Simulation summary

We ran DD-PBE0 on HSE06 geometries on the Fe<sub>Ga</sub>-P<sub>N</sub> complex in alpha-GaN (charge -1, spin 2, about Cs symmetry, nucleus: Ga with 4 N at 1.91 to 1.96 Å, 3.14 Å from the atom with the most spin, mean of 2 alike) (remark: the isotropic part lacks core polarization) and found that its isotropic ⁶⁹Ga hyperfine coupling a is 14.9 MHz and its axial ⁶⁹Ga hyperfine coupling b (A∥ = a + 2b) is 0.85 MHz.
We ran DD-PBE0 on HSE06 geometries on the Be<sub>Ga</sub>-Ca<sub>Ga</sub> complex in β-Ga<sub>2</sub>O<sub>3</sub> (C2/m) (charge -1, spin 1/2, on the Ga site with 4 O at a mean 1.84 Å and the Ga site with 6 O at a mean 2.00 Å, about C1 symmetry, nucleus: Ga with 4 O at 1.84 to 1.87 Å, 2.92 Å from the atom with the most spin) (remark: the isotropic part lacks core polarization) and found that its isotropic ⁶⁹Ga hyperfine coupling a is -13.2 MHz and its axial ⁶⁹Ga hyperfine coupling b (A∥ = a + 2b) is 0.63 MHz.
We ran HSE06 on O on P's site next to Te on P's site in zinc-blende GaP (F-43m) (charge +1, spin 1/2, about C1 symmetry, nucleus: Ga with 4 P at 2.36 Å, 3.87 Å from the atom with the most spin, the lower in isotropic coupling's size of 2 such) (remark: this charge is never the stable one; the isotropic part lacks core polarization) and found that its isotropic ⁶⁹Ga hyperfine coupling a is 108 MHz and its axial ⁶⁹Ga hyperfine coupling b (A∥ = a + 2b) is 5.06 MHz.
We ran r²SCAN on HSE06 geometries on the Ga<sub>Ge</sub>-N<sub>Ge</sub> complex in diamond-cubic Ge (Fd-3m) (at the measured lattice, charge -1, spin 1/2, about C3v symmetry, nucleus: Ga with 1 N at 2.14 Å and 3 Ge at 2.48 Å, part of the defect, 3.4 Å from the atom with the most spin) (remark: the cell is far too small for this state; sensitive to the k-mesh; rough, as it's sensitive to the k-mesh; the isotropic part lacks core polarization; in a test radical the isotropic part was over 25% off the all-electron value) and found that its isotropic ⁶⁹Ga hyperfine coupling a is -14.9 MHz and its axial ⁶⁹Ga hyperfine coupling b (A∥ = a + 2b) is 5.43 MHz.
When the C<sub>As</sub>-V<sub>As</sub> complex in zinc-blende GaAs (F-43m) (charge +1, spin 1/2, about Cs symmetry, nucleus: Ga with 4 As at 2.45 to 2.47 Å, 3.99 Å from the atom with the most spin) is calculated with r²SCAN on HSE06 geometries (remark: this charge is never the stable one; the isotropic part lacks core polarization; in a test radical the isotropic part was over 25% off the all-electron value), the isotropic ⁶⁹Ga hyperfine coupling a is 44.0 MHz and the axial ⁶⁹Ga hyperfine coupling b (A∥ = a + 2b) is 4.28 MHz.
When the Ga<sub>Al</sub>-V<sub>Al</sub> complex in theta-Al<sub>2</sub>O<sub>3</sub> (charge -2, spin 1/2, on the Al site with 4 O at a mean 1.77 Å and the Al site with 4 O at a mean 1.77 Å, about C1 symmetry, nucleus: Ga with 4 O at 1.82 to 1.88 Å, part of the defect, 6.04 Å from the atom with the most spin) is calculated with PBEsol on HSE06 geometries (remark: the isotropic part lacks core polarization), the isotropic ⁶⁹Ga hyperfine coupling a is -1.03 MHz and the axial ⁶⁹Ga hyperfine coupling b (A∥ = a + 2b) is 0.09 MHz.